Task: estimate the PBE+D3(BJ) result for InCuF2Cl2 (P4mm) (on the lattice of LuCuF2Cl2).
Answer: avg. NN distance r_NN 2.267 angstrom and average distance from the In site to its 4 nearest neighbors 2.090 angstrom

Task: estimate the DFT (PBEsol) result for Cu2HgGeS4 (I-42m) (on the lattice of Cu2FeGeS4).
Answer: avg. NN distance r_NN 2.235 angstrom and average distance from the Hg site to its 4 nearest neighbors 2.468 angstrom

Task: estimate the DFT-LDA result for a two-dimensional crystal of ZrMoSe2Te2.
Answer: avg. NN distance r_NN 2.626 angstrom, z_max − z_min of the atomic positions 3.592 angstrom, a 3.542 angstrom, lattice parameter b 6.054 angstrom and average distance from the Mo site to its 6 nearest neighbors 2.650 angstrom

Q: What does DFT (PBE) give for LiVS3 (#161) (fixed LiNbS3 cell)?
A: The avg. NN distance r_NN is 2.254 angstrom and the average distance from the V site to its 3 nearest neighbors is 2.166 angstrom.

Task: estimate the r2SCAN meta-GGA result for ScGaO3 (#194) (+2.4% (11-20) biaxial strain, out-of-plane dimension fixed).
Answer: avg. NN distance r_NN 1.997 angstrom, minimum first-shell distance around Ga 1.917 angstrom and maximum distance from Ga to its first-shell neighbors 1.995 angstrom

Q: What does DFT (PBEsol) give for Cd2Sn4S3Se3 (#10) (+3% (100) biaxial strain, out-of-plane dimension fixed)?
A: The avg. NN distance r_NN is 2.854 angstrom, the minimum first-shell distance around Se is 2.718 angstrom and the maximum distance from Se to its first-shell neighbors is 3.064 angstrom.

Q: What does DFT (PBE) give for Cu2NF (P-4m2) (-2.4% biaxial strain in the (001) plane, other dimensions held)?
A: The avg. NN distance r_NN is 1.939 angstrom, the minimum first-shell distance around Cu is 1.868 angstrom and the maximum distance from Cu to its first-shell neighbors is 1.868 angstrom.

Task: estimate the DFT (PBEsol) result for tetragonal HfO2 (remark: doubtful).
Answer: avg. NN distance r_NN 2.057 angstrom

Q: What does PBE+D3(BJ) give for SnSSe (#10) (uniaxial [001] strain of +3%, laterally clamped)?
A: The avg. NN distance r_NN is 2.652 angstrom, the minimum first-shell distance around Se is 2.713 angstrom and the maximum distance from Se to its first-shell neighbors is 2.746 angstrom.

Task: estimate the DFT (PBEsol) result for L1₁-ordered CuPt (fixed NiPt cell).
Answer: avg. NN distance r_NN 2.601 angstrom and average distance from the Cu site to its 12 nearest neighbors 2.639 angstrom

Q: What does DFT (PBEsol) give for LiI (#225) (-3% (001) biaxial strain, out-of-plane dimension fixed)?
A: The avg. NN distance r_NN is 2.863 angstrom, the minimum first-shell distance around Li is 2.863 angstrom and the maximum distance from Li to its first-shell neighbors is 2.951 angstrom.

Q: What does DFT (PBE) give for L10 NiPd (#123) (+1.2% [100]/[001] shear strain)?
A: The avg. NN distance r_NN is 2.620 angstrom, the minimum first-shell distance around Pd is 2.620 angstrom and the maximum distance from Pd to its first-shell neighbors is 2.708 angstrom.

Task: estimate the DFT (PBE) result for InSb (Pmmn) (-3% uniaxial strain along [010], other dimensions held).
Answer: avg. NN distance r_NN 2.981 angstrom, minimum first-shell distance around Sb 2.981 angstrom and maximum distance from Sb to its first-shell neighbors 3.294 angstrom

Task: estimate the r2SCAN meta-GGA result for Nb2WMo2 (#166) (-3% (0001) biaxial strain, out-of-plane dimension fixed).
Answer: avg. NN distance r_NN 2.694 angstrom, minimum first-shell distance around Mo 2.684 angstrom and maximum distance from Mo to its first-shell neighbors 2.801 angstrom

Task: estimate the DFT (PBE) result for FeGeSi (#46) (+5.4% [001]/[100] shear strain).
Answer: avg. NN distance r_NN 2.426 angstrom, minimum first-shell distance around Ge 2.464 angstrom and maximum distance from Ge to its first-shell neighbors 2.583 angstrom

Task: estimate the DFT (PBEsol) result for TiNi3 (Pm-3m) (on the lattice of FeNi3).
Answer: avg. NN distance r_NN 2.466 angstrom and average distance from the Ti site to its 12 nearest neighbors 2.466 angstrom

Q: What does DFT (PBEsol) give for HfWO4 (#65) (fixed HfZrO4 cell)?
A: The avg. NN distance r_NN is 2.068 angstrom and the average distance from the W site to its 6 nearest neighbors is 2.066 angstrom.

Task: estimate the DFT (PBEsol) result for In3GaN3As (#38) (+1.5% [001]/[100] shear strain).
Answer: avg. NN distance r_NN 2.121 angstrom, minimum first-shell distance around In 2.183 angstrom and maximum distance from In to its first-shell neighbors 2.293 angstrom

Task: estimate the DFT-LDA result for TaVN2 (#123) (fixed TaNbN2 cell).
Answer: avg. NN distance r_NN 2.167 angstrom and average distance from the V site to its 6 nearest neighbors 2.170 angstrom

Task: estimate the DFT (PBEsol) result for CoNi2Si6 (P-3m1) (-4.5% biaxial strain in the (0001) plane, other dimensions held).
Answer: avg. NN distance r_NN 2.227 angstrom, minimum first-shell distance around Co 2.218 angstrom and maximum distance from Co to its first-shell neighbors 2.241 angstrom

Q: What does DFT (PBE) give for FeCoNi2B4 (#6) (uniaxial [100] strain of -3.6%, laterally clamped)?
A: The avg. NN distance r_NN is 1.918 angstrom, the minimum first-shell distance around B is 1.776 angstrom and the maximum distance from B to its first-shell neighbors is 1.803 angstrom.

Q: What does DFT (PBEsol) give for CdZnS2 (#160) (fixed CdZnSe2 cell)?
A: The avg. NN distance r_NN is 2.476 angstrom and the average distance from the S site to its 4 nearest neighbors is 2.541 angstrom.

Q: What does r2SCAN meta-GGA give for Cu3In4 (#139) (+3% (100) biaxial strain, out-of-plane dimension fixed)?
A: The avg. NN distance r_NN is 2.762 angstrom, the minimum first-shell distance around In is 2.797 angstrom and the maximum distance from In to its first-shell neighbors is 3.854 angstrom.

Task: estimate the DFT (PBEsol) result for HfZrTiN3 (P3m1) (on the lattice of HfZrVN3).
Answer: avg. NN distance r_NN 2.171 angstrom and average distance from the Ti site to its 6 nearest neighbors 2.141 angstrom